Simulation summary

Ta2W9Mo (space group P-3m1) by PBEsol+DMFT => maximum long-time d-shell magnetic moment in the paramagnetic phase 0.000 Bohr magnetons, max. d-shell μ_inst 1.710 Bohr magnetons, effective mass enhancement 1.006
Ni2SiO4 spinel, iron substitutional on nickel, on 1 of 8 sublattice sites by PBEsol+DMFT => maximum long-time d-shell magnetic moment in the paramagnetic phase 3.825 Bohr magnetons, max. d-shell μ_inst 3.847 Bohr magnetons
Mo2V2S7Se (space group P3m1), scandium substitutional on molybdenum (site 1 of 2), on 1 of 6 sublattice sites by PBEsol+DMFT => maximum long-time d-shell magnetic moment in the paramagnetic phase 0.572 Bohr magnetons, max. d-shell μ_inst 1.856 Bohr magnetons
Mn2AsSb (space group P-6m2), (11-20) slab, 7.5 Å thick film by PBEsol+DMFT => maximum long-time d-shell magnetic moment in the paramagnetic phase 3.661 Bohr magnetons, max. d-shell μ_inst 3.792 Bohr magnetons